transition-state theory on ωB97M-V//r²SCAN+rVV10 predicts that the reaction [C4H12NSi]* + Mo(CO)6 → [C4H12NSi]Mo(CO)5* + CO at a full inhibitor layer of bis(dimethylamino)dimethylsilane (bound by SiMe2(NMe2)2 + H* → SiC4H12N* + C2H7N; 2.1 per nm²) on non-crystalline SiO₂ with 4.1 surface OH groups per square nanometer (1.45 nm² surface unit cell, gas-phase pressure of 10 Pa) (remark: not checked against measurements; one patch of a glass that a learned potential made; the slab has a lower form; with estimated vibrations) has a log10 of the forward rate constant from the adsorbed state (s⁻¹) at 250 °C of -3.6.